{"compound": "ordered GaSe0.75S0.25", "space_group": "P3m1, No. 156", "method": "HSE06 hybrid DFT", "theoretical band gap [eV]": 1.8}
{"compound": "CaCdO4Zn2", "space_group": "Amm2, No. 38", "system": "-1.5% (010) biaxial strain", "method": "r2SCAN meta-GGA", "theoretical band gap [eV]": 1.2}
{"compound": "wurtzite magnesium oxide", "system": "+1% (10-10) biaxial strain", "method": "GW (G₀W₀@PBE)", "theoretical band gap [eV]": 5.5, "experimental value": "unstrained MgO (rock-salt, Fm-3m): band gap 8.0 eV (approximate value)"}
{"compound": "ordered Ta0.5Nb0.5C", "space_group": "P4/mmm, No. 123", "system": "under uniaxial strain of +0.75% in the [110] direction", "method": "r2SCAN meta-GGA", "theoretical band gap [eV]": 0.0}
{"compound": "Fe3Mn", "space_group": "P4/mmm, No. 123", "system": "+2% biaxial (110) strain at constant perpendicular cell length", "method": "GGA-PBE", "theoretical band gap [eV]": 0.0}
{"compound": "ordered Ge1.5Si1.5N4", "space_group": "P-6, No. 174", "method": "GGA-PBEsol", "theoretical band gap [eV]": 3.0}
{"compound": "ordered AlAs0.5Sb0.5", "space_group": "R3m, No. 160", "system": "+1% (0001) biaxial strain", "method": "WC", "theoretical band gap [eV]": 0.3}
{"compound": "ordered Ba0.25Ca1.75ZnS3", "space_group": "Pm, No. 6", "system": "at the lattice parameters of BaSr7Zn4S12", "method": "GGA-PBE", "theoretical band gap [eV]": 2.3}
{"compound": "ordered PdIn0.5Al1.5", "space_group": "Fmm2, No. 42", "system": "at the lattice parameters of Cu2InAl3", "method": "optB88-vdW", "theoretical band gap [eV]": 0.0}
{"compound": "ordered MoS0.25Se1.75", "space_group": "Cm, No. 8", "system": "2 GPa", "method": "vdW-DF", "theoretical band gap [eV]": 0.8}
{"compound": "CO2", "space_group": "P6222", "method": "PBEsol+D3", "theoretical band gap [eV]": 6.0}
{"compound": "Cr4MgO8", "space_group": "F-43m, No. 216", "method": "DFT-LDA", "theoretical band gap [eV]": 0.0}